| Crystal | Space group | Theory | Remark | Mixing energy relative to HfRh2Zn and NbRh2Zn in the Fm-3m structure [meV atom⁻¹] |
|---|---|---|---|---|
| HfNb2Rh6Zn3 | Immm, orthorhombic | WC | doubtful: it includes the strain energy of another functional's geometry | -3.896 |